Compound, Space group, Case, Method, Net spin on the atom (in its Voronoi cell) [electrons]
diamond cubic Si, Fd-3m, "Zr_i, charge +1, spin 3/2, about Td symmetry, nucleus: Si with 4 Si at 2.34 to 2.47 Å and 1 Zr at 2.81 Å, 2.81 Å from the atom with the most spin, mean of 6 alike", DD-PBE0 on HSE06 geometries, 0.142